First-principles data

| crystal | space group | functional | net magnetic moment μ [μB per atom] |
|---|---|---|---|
| Na3Np2ZrS6 | C2/m | r2SCAN | 0.00 |
| Cs3Na2LaBr9 | P-3m1 | r2SCAN+rVV10 | 0.07 |
| Cr2Rh8Pt | C2/m | r2SCAN | 0.00 |
| AcCrGeO6 | P-31c | r2SCAN+U | 0.11 |
| BaPtNpO6 | P312 | r2SCAN | 0.11 |
| FeCo7Ni4 | P-1 | r2SCAN | 1.58 |
| PuTiF7 | P21 | r2SCAN | 0.56 |
| CaWF5 | P21/c | r2SCAN+U | 0.43 |
| NiCoSnF6 | P312 | r2SCAN+U | 0.00 |
| Ni4Rh5 | I4/mmm | r2SCAN | 0.85 |
| Cs3Ce2BiTe6 | C2/m | r2SCAN+rVV10 | 0.00 |
| Y2MgSn | P4/mmm | r2SCAN | 0.00 |
| ZrTi2Co | Cmcm | r2SCAN | 0.00 |
| NaPuF4 | P4/mmm | r2SCAN+U | 0.00 |
| Ni2Pd | Immm | r2SCAN | 0.65 |
| NiGa(BO3)2 | P-1 | r2SCAN+U | 0.00 |